Compound	Space group	experimental value	Method	Remark	Result
B33 ZrNi	Cmcm	-	r2SCAN meta-GGA	-	average volume of zirconium atoms by Bader partitioning 14.6 Å³; average volume of nickel atoms by Bader partitioning 18.4 Å³
Na2PdF4	P2_1/c	-	r2SCAN with spin–orbit coupling	-	VB spin splitting 0.00 meV; α (VB spin splitting) 0.00 eV Å; energy separation of the spin-split conduction bands 0.00 meV; conduction band spin splitting parameter αc 0.00 eV Å
Hf2ZnGa3	Cmmm	-	r2SCAN meta-GGA	-	real dielectric function ε1(633 nm) 5.9; imaginary dielectric function ε2(633 nm) 21
Y2Cu2Ag	Cmmm	-	r2SCAN meta-GGA	-	elastic stiffness C44 17.8 GPa; elastic stiffness C55 28.3 GPa; elastic stiffness C66 23.1 GPa
CaIrO3-type Al2O3	Cmcm	Al2O3 (phase not stated): density 3.986 g/cm³ (X-ray)	r2SCAN meta-GGA	elastically unstable	calculated density 4.14 g/cm3
K3AuSe2	R-3c	-	r2SCAN+rVV10	-	average volume of potassium atoms by Bader partitioning 23.6 Å³; average volume of gold atoms by Bader partitioning 38.5 Å³; average volume of selenium atoms by Bader partitioning 45.7 Å³
RbNpSe2	R-3m	-	r2SCAN+rVV10	-	average volume of rubidium atoms by Bader partitioning 28.6 Å³; average volume of neptunium atoms by Bader partitioning 22.6 Å³; average volume of selenium atoms by Bader partitioning 38.5 Å³
La3AuN	Cmcm	-	r2SCAN+rVV10	-	La 5d contribution to N(EF) in states per eV per La atom 0.88; La 4f contribution to N(EF) in states per eV per La atom 0.10; Au 5d contribution to N(EF) in states per eV per Au atom 0.059; N 2p contribution to N(EF) in states per eV per N atom 0.12
K2BaPu3O12	P-1	-	r2SCAN meta-GGA	-	hole effective density of states (Nv) at 300 K 8.3e+20 per cm³; spacing between the uppermost valence band and the next one of like spin 0.39 eV; separation of the valence-band edges of the two spin channels 0.53 eV
HgCrSeO6	C2	-	r2SCAN meta-GGA	-	Vzz at the Cr nucleus -7.03 ×10²¹ V/m²; quadrupole asymmetry parameter for chromium 0.05; Cr quadrupolar coupling magnitude 25.5 MHz; frequency of the uppermost Cr NQR line 12.8 MHz; Vzz at the Se nucleus 5.78 ×10²¹ V/m²; quadrupole asymmetry parameter for selenium 0.07
Eu(BH4)2	Pbcn	-	r2SCAN meta-GGA	-	band gap pressure coefficient -67.8 meV/GPa; theoretical derivative of the band gap with respect to ln V 1.51 eV; theoretical hydrostatic deformation potential of the lowest direct gap (dE/d ln V) 1.27 eV; volume scaling exponent of the magnetic moment 0.01; bulk modulus of elasticity 22.3 GPa
Cs2TcH9	P-62m	-	r2SCAN meta-GGA	-	electronic band gap at the r2SCAN level without SOC 5.05 eV